With vdW-DF2, we obtain for Cd incorporated on the Si sublattice (CdSi) (site 2 of 2) in silicon dioxide (Ibam, No. 72) (dopant: Cd, 16.7%) a total spin magnetic moment of the cell of 2 μ_B and a maximum atom-resolved spin moment of 0.578 μ_B.